In the lab, bulk GeBiSbTe4 (trigonal, R-3m) shows a band gap of 0.2 eV. Calculations on a nanosheet of GeBiSbTe4 (R3m) (1 layer thick) with rev-vdW-DF2 yield a theoretical minimum direct band gap of 0.618 eV.